{"formula": "hydroxylated α-cristobalite SiO₂(101) (single silanols, 4.9 OH/nm²)", "case": "O atom (in a molecule with no bond to the surface; bonded to H and S; donating an H bond to O) of intact adsorbed MeSO3H, coverage 0.61 per nm²", "xc": "PBEsol ΔSCF on r2SCAN+rVV10 geometries", "remark": "its lab check passed, but had no case like this", "O 1s binding energy (referenced to the vacuum level of the adsorbate-free surface, calibrated to one measured line) [eV]": 539.11, "oxygen 1s core-electron binding energy shift (ΔCEBE) from the same level in the substrate [eV]": 1.17}
{"formula": "bare α-Al2O3(0001)", "case": "surface O atom (bonded to 3 Al, and to Hf of the adsorbate; level with the adsorbate-free surface's top heavy atom) beside the adsorbed product of the step HfCl3* → HfCl2* + Cl* (earlier: HfCl4 dissociates at its bond to Cl), coverage 0.73 per nm²", "xc": "PBEsol ΔSCF on r2SCAN+rVV10 geometries", "remark": "its lab check passed, but had no case like this; the product may have lower forms", "O 1s binding energy (referenced to the vacuum level of the adsorbate-free surface, calibrated to one measured line) [eV]": 536.81, "oxygen 1s core-electron binding energy shift (ΔCEBE) from the same level in the substrate [eV]": 1.34}
{"formula": "(001)-oriented monoclinic HfO₂ after surface hydroxylation (7.6 × 10¹⁴ OH/cm² in bridging sites)", "case": "surface O atom (bonded to 2 Hf, and to Hf of the adsorbate; 0.7 Å below the adsorbate-free surface's top heavy atom) beside the adsorbed product of the step O-H* + HfCl4 → O-HfCl3* + HCl, coverage 0.95 per nm²", "xc": "HSE06 ΔSCF on r2SCAN+rVV10 geometries", "remark": "its lab check passed, but had no case like this; the product may have lower forms", "O 1s binding energy (referenced to the vacuum level of the adsorbate-free surface, calibrated to one measured line) [eV]": 535.03, "oxygen 1s core-electron binding energy shift (ΔCEBE) from the same level in the substrate [eV]": -0.28}
{"formula": "clean surface of InGaZnO₄ in the amorphous phase", "case": "surface O atom (bonded to Zn and 2 Ga; 0.9 Å below the surface's top heavy atom)", "xc": "HSE06 ΔSCF on r2SCAN+rVV10 geometries", "remark": "its lab check passed, but had no case like this; one small patch, and a learned potential made the glass", "vacuum-referenced O 1s core-level binding energy calibrated against one experimental peak [eV]": 537.16, "oxygen 1s core-electron binding energy shift (ΔCEBE) from the same level in the substrate [eV]": 1.12}